Calculations on CH3O(ads) on RuAl(110), mixed Al–Ru termination (surface cell area 1.01 nm²) with rev-vdW-DF2 yield a work function for an areal density of 5.9 adsorbates per nm² of 2.76 eV, an average QTAIM (Bader) charge per adsorbate at 5.9 nm⁻² of -0.86 e, a work function for an areal density of 7.9 adsorbates per nm² of 2.35 eV, an average QTAIM (Bader) charge per adsorbate at 7.9 nm⁻² of -0.85 e, a work function for an areal density of 8.9 adsorbates per nm² of 2.53 eV and an average QTAIM (Bader) charge per adsorbate at 8.9 nm⁻² of -0.81 e.
Calculations on an unsupported 0.71-nm-thick nanosheet with (0001) faces, made of WC (space group P-6m2, no. 187) (5 atomic layers, W-terminated on both sides, ordered N adlayer of 6.8 atoms/nm² on the top surface) with PBEsol on rescaled r²SCAN geometries (remark: this method missed its lab check on elements' work functions) yield an electron work function W, mean of the top and bottom sides of 5.48 eV.
Calculations on an adlayer of NO on Al/Cu-terminated θ-CuAl2(101) (1.41 nm² cell) with rev-vdW-DF2 (remark: the surface itself rearranges; at best metastable in rev-vdW-DF2) yield a work function for an areal density of 2.8 adsorbates per nm² of 4.76 eV, an average QTAIM (Bader) charge per adsorbate at 2.8 nm⁻² of -2.48 e, a work function for an areal density of 7.1 adsorbates per nm² of 5.28 eV, an average QTAIM (Bader) charge per adsorbate at 7.1 nm⁻² of -2.16 e, a work function for an areal density of 8.5 adsorbates per nm² of 5.78 eV and an average QTAIM (Bader) charge per adsorbate at 8.5 nm⁻² of -1.87 e.
Calculations on a freestanding [100]-oriented nanowire, 0.81 nm in diameter, of Al3Zr (space group I4/mmm, no. 139) (D023, Al9Zr3 per 12-atom repeat) with DFT (r2SCAN) (remark: this method missed its lab check on elements' work functions; magnetic here, unlike the bulk, perhaps spuriously) yield a work function Φ of 3.88 eV.